Simulation summary

We ran rSCAN on BeAg2GeTe3S (space group P1) and found that its harmonic average of the effective mass of holes over crystal directions is 0.235 mₑ.
When monoclinic MgPb3S4 (space group No. 12) (+1% biaxial strain parallel to (001)) is calculated with rSCAN, the harmonic average of the effective mass of holes over crystal directions is 0.252 mₑ.
When trigonal RbK5P2 (space group No. 156) is calculated with r2SCAN-L (remark: doubtful), the harmonic average of the effective mass of holes over crystal directions is 1.871 mₑ.
When monoclinic C2Br3N (space group No. 14) (1.5 GPa) is calculated with r2SCAN+D3(BJ)-ATM (remark: doubtful), the harmonic average of the effective mass of holes over crystal directions is 2.637 mₑ.
When GeP2O6F2 (space group P-3) is calculated with DFT (LDA) (remark: doubtful), the harmonic average of the effective mass of holes over crystal directions is 3.089 mₑ.
We ran optB88-vdW on orthorhombic PbClI (space group No. 62) (remark: doubtful) and found that its harmonic average of the effective mass of holes over crystal directions is 1.581 mₑ.
We ran DFT (r2SCAN) on tetragonal SrSc2S4 (space group No. 97) (cell parameters taken from SrAl2S4) and found that its harmonic average of the effective mass of holes over crystal directions is 1.970 mₑ, its C11 is 70.74 GPa, its C12 is 17.26 GPa, its C13 is 38.66 GPa and its C33 is 163.2 GPa.
We ran rVV10 on C4H16Cl6N2Pt (space group Immm) (-2.4% uniaxial strain along [100], other dimensions held) (remark: doubtful) and found that its harmonic average of the effective mass of holes over crystal directions is 4.817 mₑ.
When BaAl2ZrO6 (space group P21/c) (at 5 GPa) is calculated with DFT (r2SCAN), the harmonic average of the effective mass of holes over crystal directions is 1.497 mₑ.
When C26H8I2F14N2O4 (space group P-1) is calculated with HISS+SOC (remark: doubtful), the harmonic average of the effective mass of holes over crystal directions is 4.735 mₑ.
We ran DFT (LDA) on hexagonal BI3 (space group No. 176) (4 GPa) and found that its harmonic average of the effective mass of holes over crystal directions is 0.544 mₑ.
When Zn3SSe2 (space group P3m1) is calculated with DFT (r2SCAN), the harmonic average of the effective mass of holes over crystal directions is 0.396 mₑ.
When tetragonal Li4OBr2 (space group No. 139) (biaxially strained by +2% in the (110) plane, cell otherwise fixed) is calculated with revTPSS, the harmonic average of the effective mass of holes over crystal directions is 1.880 mₑ.
When triclinic Ga3AuO6 (space group No. 2) (cell parameters taken from Sc3AuO6) is calculated with DFT (r2SCAN), the harmonic average of the effective mass of holes over crystal directions is 2.472 mₑ.
We ran DFT (PBEsol) on orthorhombic Y3GaO6 (space group No. 36) (10 GPa) (remark: doubtful) and found that its harmonic average of the effective mass of holes over crystal directions is 1.790 mₑ.
When triclinic C10H14O4Pt (space group No. 2) is calculated with HSE06+D3(BJ) (remark: doubtful), the harmonic average of the effective mass of holes over crystal directions is 2.196 mₑ.
We ran DFT (LDA) on BaCdAsF (space group P4/nmm) and found that its harmonic average of the effective mass of holes over crystal directions is 0.340 mₑ.
We ran hybrid DFT (HSE06) on P3Cl14Br (space group I4/m) (-1% uniaxial strain along [110]) (remark: doubtful) and found that its harmonic average of the effective mass of holes over crystal directions is 6.198 mₑ.
We ran DFT (r2SCAN) on triclinic C10H6Cl2N2S2 (space group No. 2) (2 GPa) and found that its harmonic average of the effective mass of holes over crystal directions is 4.607 mₑ.
When orthorhombic Li2PbGeS3Se (space group No. 35) (Cm-type order, 44% pairs of dissimilar atoms) is calculated with DFT (PBEsol) (remark: doubtful: it relaxed to a cell whose proportions differ from the given one's by over 8%), the harmonic average of the effective mass of holes over crystal directions is 0.507 mₑ and the E − E(Cm order, 50% unlike pairs) is 2.476 meV atom⁻¹.
When cubic SrSiCl6 (space group No. 225) is calculated with DFT (LDA) (remark: doubtful), the harmonic average of the effective mass of holes over crystal directions is 1.899 mₑ.
We ran DFT (r2SCAN) on tetragonal Pb6Mg2TeSSe6 (space group No. 107) and found that its harmonic average of the effective mass of holes over crystal directions is 0.119 mₑ.
When rhombohedral Cd6S5Te (space group No. 146) (ε = +1% along [1-100], all other strain components zero) is calculated with DFT (r2SCAN), the harmonic average of the effective mass of holes over crystal directions is 0.437 mₑ, the energy difference ΔE with respect to the unstrained lattice is 0.426 meV atom⁻¹ and the stress along the uniaxial loading direction (positive for tension) is 0.782 GPa.
When rhombohedral PbAs2S4 (space group No. 166) is calculated with rVV10, the harmonic average of the effective mass of holes over crystal directions is 0.539 mₑ.